DFT results

Within BEEF-vdW, Ta2Si (P4/nmm) is found to have a density of states within about 0.2 eV of the Fermi level of 0.503 states/eV per atom.

Within hybrid DFT (HSE06), tetragonal CaNiSn2Ge (#107) is found to have a density of states within about 0.2 eV of the Fermi level of 0.223 states/eV per atom.

Within LAK, tetragonal LaTi2Si2C (#123) (in the LaV2Si2C lattice) is found to have a density of states within about 0.2 eV of the Fermi level of 0.355 states/eV per atom.

Within AM05, Zr2Mo3Ir (R-3m) is found to have a density of states within about 0.2 eV of the Fermi level of 0.756 states/eV per atom.

Within DFT (r2SCAN), tetragonal MoB (molybdenum monoboride) (#141) (ε_biax = +1.6% in the (100) plane) is found to have a density of states within about 0.2 eV of the Fermi level of 0.332 states/eV per atom, an energy relative to the unstrained cell of 10.33 meV/atom and a mean in-plane stress, positive in tension of 9.796 GPa.

Mn2OsAl3 (P4/mmm) was studied in DFT (r2SCAN), where its density of states within about 0.2 eV of the Fermi level equals 0.408 states/eV per atom, its spin polarisation near the Fermi level equals -26.07 % and its largest spin moment on one atom equals 3.226 μB.

Within DFT-PBEsol, δ-NbNi3 (+2% strain applied along the [010] axis) is found to have a density of states within about 0.2 eV of the Fermi level of 0.677 states/eV per atom, an energy relative to the unstrained cell of 4.376 meV/atom and a uniaxial stress, positive in tension of 5.656 GPa.

orthorhombic HfTiGe4 (#38) (ε_biax = +2.4% in the (001) plane) was studied in hybrid DFT (HSE06), where its density of states within about 0.2 eV of the Fermi level equals 0.252 states/eV per atom, its energy relative to the unstrained cell equals 14.64 meV/atom and its mean in-plane stress, positive in tension equals 5.589 GPa.

orthorhombic SnGe7 (#25) was studied in GFN1-xTB (tight binding), where its density of states within about 0.2 eV of the Fermi level equals 0.030 states/eV per atom.

Hf2CSb (R-3m) was studied in MS1, where its density of states within about 0.2 eV of the Fermi level equals 0.516 states/eV per atom and its mean Fermi velocity equals 5.745 10⁵ m/s.

tetragonal Sc4PS4 (#87) was studied in DFT (r2SCAN), where its density of states within about 0.2 eV of the Fermi level equals 0.284 states/eV per atom.

tetragonal Ir5Pt3 (#123) was studied in DFT (LDA), where its density of states within about 0.2 eV of the Fermi level equals 1.284 states/eV per atom.